Computed values

* KTl<sub>2</sub>Bi<sub>3</sub>S<sub>6</sub> (potassium thallium bismuth sulfide) in C2/m: AM05 (remark: doubtful: it includes the strain energy of another functional's geometry) energy of mixing from TlBiS2 and KBiS2 in the R-3m structure -2.237 meV/atom